Calculated properties

[r2SCAN] YHfN₂ [No. 166], (11-20)-oriented surface, 8.2 Å thick film: surface energy = 2.64 J/m²
[HSE06] YMnFeGe2 [I-4m2], (100) surface, 3.9 Å film (remark: doubtful: it includes the strain energy of another functional's geometry): surface energy = 1.50 J/m²
[LDA] Sc₃Zn₇Ga₂ [No. 12], (1 0 0)-oriented surface, 12.7 Å thick film (remark: doubtful: it includes the strain energy of another functional's geometry): surface energy = 1.61 J/m²
[HSE06] Mg₄La₂PtAg [No. 38], (0 1 0)-oriented surface, 11.0 Å thick film (remark: doubtful: it includes the strain energy of another functional's geometry): surface energy = 0.96 J/m²